## Ir2Ag3 (R-3m)
HSE12s results
bulk modulus: 183 GPa

## BaAuZn2Si (I4mm)
PET-OMat-S (machine-learned potential) results
bulk modulus: 58 GPa

## MgO (F-43m)
PBEsol results
bulk modulus: 120 GPa
lab value: MgO (Fm-3m): bulk modulus = 159.9 GPa

## NaLiCdSnTe4 (I-4, No. 82)
vdW-DF-cx results
bulk modulus: 23 GPa

## Ga4Al2BAs7 (R3m, No. 160)
PBEsol results
bulk modulus: 75 GPa

## ordered AlP0.8Sb0.2 (R3m, No. 160)
PBEsol results
bulk modulus: 77 GPa

## EuRhGa (P4/nmm, No. 129)
MACE-MPA-0 (machine-learned potential) results
bulk modulus: 52 GPa

## Cs2Ag2SeTe (P4mm, No. 99)
SevenNet-0 (machine-learned potential) results
bulk modulus: 22 GPa

## NbAgCu4 (F-43m, No. 216)
SevenNet-0 (machine-learned potential) results
bulk modulus: 149 GPa

## BaSrZn2Ge2 (P-3m1, No. 164)
PBEsol results
bulk modulus: 49 GPa

## TiZr2S3Se3 (P3m1)
MACE-MPA-0+D3(BJ) (machine-learned potential) results
bulk modulus: 42 GPa

## Y2CuO2 (I4/mmm)
HSE06 results
bulk modulus: 78 GPa

## ordered BaSe0.75Te0.25 (I4/mmm, No. 139)
PET-MAD-S 1.6+D3(BJ) (machine-learned potential) results
bulk modulus: 38 GPa

## FeGa2 (Fm-3m)
r²SCAN results
remark: not the ground state; doubtful
bulk modulus: 128 GPa

## Mg3Co2Cu (Cmmm, No. 65)
PBEsol results
bulk modulus: 97 GPa

## CaPd2Ga3 (P6/mmm, No. 191)
PBEsol results
bulk modulus: 103 GPa